Calculations on Ra2MgUO6 (space group Fm-3m, #225) with HSE yield a net magnetic moment of 0.0 μB per atom.
Calculations on RbZnNiF<sub>6</sub> (space group Imma) with r²SCAN+U yield a volume of 14 Å³ per atom.
Calculations on LiMgFeF6 (space group P42nm) with PBE+U yield a formation energy of -3.2 eV per atom.
With derived from G0W0@HSE06, we obtain for K2COS2·2H2O (space group C2) a widening of HSE06's gap by G0W0 of 1.96 eV.
With r²SCAN, we obtain for Li<sub>2</sub>Mn<sub>4</sub>CdP<sub>4</sub> (space group P-4m2) a density of 3.93 g/cm³, an energy above competing phases of 6 meV/atom and a cohesive energy of 3.40 eV/atom.
Calculations on K<sub>2</sub>LaTa<sub>2</sub>O<sub>7</sub> (space group I4/mmm) with r²SCAN yield a shear modulus of 53 GPa and a Young's modulus of 137 GPa.
Calculations on AgHgSI (space group Pmma) with r²SCAN+rVV10 yield a density of 6.76 g/cm³, an energy above competing phases of -9 meV/atom and a cohesive energy of 2.38 eV/atom. Experimentally, AgHgSI (low-temperature orthorhombic) has a density of 6.68 g/cm³ (X-ray density).
Calculations on K<sub>2</sub>SrP<sub>4</sub>O<sub>12</sub> (space group I-4) with r²SCAN yield a calculated band gap of 6.5 eV.
With r²SCAN, we obtain for Cs<sub>2</sub>LiAsO<sub>4</sub> (space group Cmc2<sub>1</sub>) a formation energy of -1.9 eV per atom.
With HSE, we obtain for Fe<sub>3</sub>O<sub>5</sub> (space group P-1) a band gap by HSE06 of 0.76 eV.
Calculations on MnTe<sub>2</sub> (space group Pnnm) with r²SCAN+rVV10 yield a spin polarisation of a current along its best direction of 29 %, a largest altermagnetic splitting of 0.53 eV, a mean altermagnetic splitting of 0.087 eV and a lead of the best altermagnetic order over the best other of 35.5 meV per magnetic atom.
Calculations on BaF2 (space group P63/mmc) with GGA-PBE yield a net magnetic moment of 0.0 μB per atom.